Computed values

crystal, case, theory, remark, result
bare (111)-oriented Ir, "band of the rock of CH3 bonded to Si (the highest in wavenumber of 3 such; 3 modes per cell) at the reacting site after the step SiHMe3 → SiMe3* + H*, 1.0 nm² cell", r2SCAN+rVV10, such values missed their lab check in r2SCAN+rVV10; the product may have lower forms, minimum harmonic wavenumber among the band's modes 818 cm^-1; upper end of the band's harmonic frequency range 835 cm^-1
bare Al(111), "band of the antisymmetric deformation of CH3 bonded to C (5 modes per cell) at the reacting site after the step Ru(dmbd)(CO)3 → Ru(dmbd)(CO)2* + CO* (dmbd = 2,3-dimethylbutadiene), 1.1 nm² cell", r2SCAN+rVV10, such values missed their lab check in r2SCAN+rVV10; the product may have lower forms, minimum harmonic wavenumber among the band's modes 1436 cm^-1; upper end of the band's harmonic frequency range 1497 cm^-1
bare Ru(0001), "band of the antisymmetric deformation of CH3 bonded to N (the lower in wavenumber of 2 such; 2 modes per cell) at the reacting site after the step SiMe3* → SiMe2* + Me* (earlier: SiMe3(NMe2) dissociates at its bond to NMe2), 1.0 nm² cell", r2SCAN+rVV10, such values missed their lab check in r2SCAN+rVV10; the product may have lower forms, minimum harmonic wavenumber among the band's modes 1365 cm^-1; upper end of the band's harmonic frequency range 1397 cm^-1
(101) surface of α-cristobalite SiO2 with 4.9 Q³ silanols/nm², "band of the bend of OH bonded to Si (mixed with the Si-O stretch of OH bonded to Si; motion of the slab's own bonds; the lower in wavenumber of 2 such; 2 modes per cell) at the reacting site before the step Zn-O-H* + HfCl4 → Zn-O-HfCl3* + HCl (earlier: ZnMe2 binds at O-H and loses Me as CH4, then H2O replaces the grafted group's Me with OH, releasing CH4), 1.6 nm² cell", r2SCAN+rVV10, such values missed their lab check in r2SCAN+rVV10, minimum harmonic wavenumber among the band's modes 980 cm^-1; upper end of the band's harmonic frequency range 996 cm^-1; harmonic wavenumber for polarization perpendicular to the surface 981 cm^-1; harmonic wavenumber for an electric field parallel to the surface 989 cm^-1